DFT results

1. SnCaS<sub>3</sub> (Pm-3m, cubic), at 12 gigapascals: LDA calculated band gap 0.00 eV; vs measured: SnCaS3 (orthorhombic, Pnma): band gap = 1.72 eV (film)
2. La<sub>3</sub>MgO (Pm-3m, cubic), -1% uniaxial strain parallel to [001]: HSE06 calculated band gap 0.00 eV
3. Cu<sub>3</sub>NiPd (C2/c, monoclinic): HSE06 calculated band gap 0.00 eV
4. MoAs (Cmcm, orthorhombic): HSE06 calculated band gap 0.00 eV
5. MgTaRu2 (Fm-3m): AM05 calculated band gap 0.00 eV
6. ZnCo<sub>2</sub>W (P4/mmm, tetragonal), (001) biaxial strain, ε<sub>∥</sub> = -2.4%, ε<sub>⊥</sub> = 0: LDA calculated band gap 0.00 eV
7. CdSe (P42/mnm), +4.5% biaxial strain in the (100) plane: mTASK calculated band gap 2.10 eV; vs measured: unstrained CdSe (hexagonal, P63mc): band gap = 1.7 eV
8. Au<sub>6</sub>Ag<sub>2</sub>GeSb (C2, monoclinic): HSE06 calculated band gap 0.00 eV